{"formula": "rhombohedral ScAlO3 (scandium aluminate)", "sg": "R3c", "case": "under 6 GPa", "xc": "AM05", "calculated band gap [eV]": 4.81}